Simulation summary

When the reaction NH* → N* + H* (decomposition of an adsorbed fragment; the group's H moves to a surface Ge atom that is two bonds from its site) bridging the two atoms of one dimer (Si and Si) on otherwise clean Si0.5Ge0.5(001)-2×1, strained to the lattice of Si (−2.0%) (2.36 nm² cell) is calculated with transition-state theory on RPBE//r²SCAN+rVV10 (remark: r2SCAN+rVV10 missed its lab check on barriers; one random arrangement of the alloy), the log10[k(400 °C)/s⁻¹] is -0.2, the log10[k(600 °C)/s⁻¹] is 2.9, the log10[k(800 °C)/s⁻¹] is 4.8 and the log10[k(1000 °C)/s⁻¹] is 6.1. When the etch step (*N)2(*NH)Si(OH) + HCl(g) → (*N)2(*NH)SiCl + H2O(g) (HCl replacing OH) on β-Si3N4(0001) surface with 6.0 NH2 groups and 6.0 NH groups per nm² (1.50 nm² surface cell) is calculated with transition-state theory on RPBE//r²SCAN+rVV10 (remark: r2SCAN+rVV10 missed its lab check on barriers; a higher saddle may lie on the way; a proton is already shared or passed in the adsorbed state), the log₁₀[k(25 °C)/s⁻¹] for reaction from the adsorbed complex is -25.8, the log₁₀[k(250 °C)/s⁻¹] for reaction from the adsorbed complex is -9.0 and the log₁₀[k(600 °C)/s⁻¹] for reaction from the adsorbed complex is 0.0. When the reaction O-H* + SiH3(NsBu2) → O-SiH3* + HNsBu2 (first ligand exchange; NsBu2 = di-sec-butylamido) on a-SiO2 surface with an areal OH density of 4.1 × 10¹⁴ cm⁻² (1.45 nm² supercell) is calculated with transition-state theory on r²SCAN+rVV10 (remark: this method missed its lab check on barriers; one patch of a glass that a learned potential made; the products lie above the transition state), the log10 of the rate constant of crossing the barrier from an intermediate in s⁻¹, 100 °C is 11.4, the log10 of the rate constant of crossing the barrier from an intermediate in s⁻¹, 200 °C is 11.7, the log10 of the rate constant of crossing the barrier from an intermediate in s⁻¹, 300 °C is 11.9 and the log10 of the rate constant of crossing the barrier from an intermediate in s⁻¹, 400 °C is 12.1. When the reaction GeCl2(g) + H* → GeHCl2* (insertion in a surface bond) at a surface Si atom on H/Si(111) (1.15 nm² surface cell) is calculated with transition-state theory on HSE06-D3(BJ)//r²SCAN+rVV10 (remark: not checked against measurements), the lg(k/s⁻¹), adsorbed state → TS, at 800 °C is 7.0 and the lg(k/s⁻¹), adsorbed state → TS, at 1000 °C is 7.8. We ran transition-state theory on r²SCAN+rVV10 on the etch step *OH + *OH → *O + H2O(g) (H2O forming from OH and a neighbouring OH; once the site has reacted with 2 HF) on clean α-Al2O3(1-102) surface (1.22 nm² surface cell) (remark: not checked against measurements; the initial surface may have a lower form; the products lie above the transition state) and found that its barrier-crossing rate constant at 25 °C, expressed as log10(k/s⁻¹) is -13.0, its barrier-crossing rate constant at 250 °C, expressed as log10(k/s⁻¹) is -1.6 and its barrier-crossing rate constant at 600 °C, expressed as log10(k/s⁻¹) is 4.6. When the etch step (*Ge)2GeBr2 → the surface without it + GeBr2(g) (GeBr2 leaving; once the site has reacted with 1 Br2) on Ge(100)-(2×1), with one Br on each dimer atom (1.28 nm² cell) is calculated with transition-state theory on RPBE//r²SCAN+rVV10 (remark: r2SCAN+rVV10 missed its lab check on barriers; a lower path may exist; includes the strain of a crowded layer; one ligand starts as a bridge to another atom; other bonds change too), the barrier-crossing rate constant at 25 °C, expressed as log10(k/s⁻¹) is 5.7, the barrier-crossing rate constant at 250 °C, expressed as log10(k/s⁻¹) is 8.8 and the barrier-crossing rate constant at 600 °C, expressed as log10(k/s⁻¹) is 10.4. We ran transition-state theory on HSE06-D3(BJ)//r²SCAN+rVV10 on the reaction OH* + N2H4 → NHNH2* + H2O (surface group's replacement) on (-111) surface of monoclinic HfO2, hydroxylated with 2.3 terminal and 2.3 bridging OH per nm² (1.31 nm² supercell) (remark: not checked against measurements; the barrier may be largely the molecule's release from another site; the products lie above the transition state) and found that its log10(k_f/s⁻¹) at 100 °C starting from the adsorbed pre-reaction complex is 0.8, its log10(k_f/s⁻¹) at 200 °C starting from the adsorbed pre-reaction complex is 3.3, its log10(k_f/s⁻¹) at 300 °C starting from the adsorbed pre-reaction complex is 4.9 and its log10(k_f/s⁻¹) at 400 °C starting from the adsorbed pre-reaction complex is 6.0. When the reaction O-InMe(dmp)* + H2O → O-In(OH)(dmp)* + CH4 (co-reactant's ligand exchange; following O-H* + InMe2(dmp) → O-InMe(dmp)* + CH4; the grafted In is bonded to two OH of the surface; dmp = 3-dimethylaminopropyl) on hydroxylated rutile SnO2(110) with 4.7 terminal OH and 4.7 bridging OH per nm² (1.29 nm² surface cell) is calculated with transition-state theory on HSE06-D3(BJ)//r²SCAN+rVV10 (remark: r2SCAN+rVV10 missed its lab check on barriers; a higher saddle may lie on the way; a lower path may exist; sensitive to the slab's thickness), the lg(k/s⁻¹), adsorbed state → TS, at 300 °C is -0.8 and the lg(k/s⁻¹), adsorbed state → TS, at 400 °C is 1.2. We ran transition-state theory on RPBE//r²SCAN+rVV10 on the etch step *NH2 + *NH → *N + NH3(g) (NH3 forming from NH2 and a neighbouring NH; once the site has reacted with 3 HBr) on uncovered AlN (10-10) crystal face (0.93 nm² surface cell) (remark: not checked against measurements; the initial surface may have a lower form; the products lie above the transition state) and found that its barrier-crossing rate constant at 25 °C, expressed as log10(k/s⁻¹) is -33.8, its barrier-crossing rate constant at 250 °C, expressed as log10(k/s⁻¹) is -13.5 and its barrier-crossing rate constant at 600 °C, expressed as log10(k/s⁻¹) is -2.6. We ran transition-state theory on rev-vdW-DF2//r²SCAN+rVV10 on the reaction B(C2H5)3(g) → B(C2H5)2* + C2H5* (dissociative adsorption; B(C2H5)2 goes to the In adatom and C2H5 to the In rest atom) at an adatom and the nearest rest atom (bare In and bare In) on clean InN(0001)-(2×2) with In adatoms (1.30 nm² surface cell) (remark: r2SCAN+rVV10 missed its lab check on barriers; its electronic state is in doubt; the path was followed in a higher electronic state; the surface has already gained unpaired spins) and found that its lg(k/s⁻¹), adsorbed state → TS, at 400 °C is 4.7, its lg(k/s⁻¹), adsorbed state → TS, at 550 °C is 6.2 and its lg(k/s⁻¹), adsorbed state → TS, at 700 °C is 7.2.